## Al₄AsP₃ in P4̄3m
DFT (PBEsol) results
empirical Vickers hardness estimate: 6.662 GPa
polycrystalline P-wave velocity: 7.224 km/s
v_t (polycrystal): 4.028 km/s
Debye temperature Θ_D from the average sound velocity: 483.6 K